## ordered CaSn0.5Ge0.5Se2 (#10), -2.25% biaxial strain in the (001) plane, other dimensions held
HSE06 hybrid DFT results
remark: without LO-TO splitting
highest-frequency Γ mode without LO–TO splitting: 234 cm⁻¹

## Rb4Li2BiSb (#38), +3% uniaxial strain along [001]
DFT (PBEsol) results
remark: without LO-TO splitting
highest-frequency Γ mode without LO–TO splitting: 410 cm⁻¹